Computed values

WC run on Li2 Pd1 (No. 191) finished: resistivity times mean free path, ρλ (in the basal plane) = 19.90 10⁻¹⁶ Ω m², resistivity times mean free path, ρλ (along c) = 7.243 10⁻¹⁶ Ω m²
PBE run on NiCu2Al (R-3m) finished: resistivity times mean free path, ρλ (in the basal plane) = 7.165 10⁻¹⁶ Ω m², resistivity times mean free path, ρλ (along c) = 12.65 10⁻¹⁶ Ω m²
PBE run on hcp Sc (P63/mmc), at 4.5 GPa finished: resistivity times mean free path, ρλ (in the basal plane) = 13.23 10⁻¹⁶ Ω m², resistivity times mean free path, ρλ (along c) = 4.896 10⁻¹⁶ Ω m²
PBEsol run on Ag1 Pt1 (No. 187), on the lattice of AgAl finished: resistivity times mean free path, ρλ (in the basal plane) = 7.428 10⁻¹⁶ Ω m², resistivity times mean free path, ρλ (along c) = 23.39 10⁻¹⁶ Ω m²
PBE run on C1 N1 Ti2 (No. 166), on the lattice of Hf2CN finished: resistivity times mean free path, ρλ (in the basal plane) = 9.489 10⁻¹⁶ Ω m², resistivity times mean free path, ρλ (along c) = 10.74 10⁻¹⁶ Ω m²
PBEsol run on RePt2Ni (P4/mmm), on the lattice of FePt2Ni finished: resistivity times mean free path, ρλ (in the basal plane) = 4.886 10⁻¹⁶ Ω m², resistivity times mean free path, ρλ (along c) = 4.852 10⁻¹⁶ Ω m²
PBEsol run on sudburyite (PdSb) (P63/mmc) finished: resistivity times mean free path, ρλ (in the basal plane) = 10.07 10⁻¹⁶ Ω m², resistivity times mean free path, ρλ (along c) = 10.31 10⁻¹⁶ Ω m²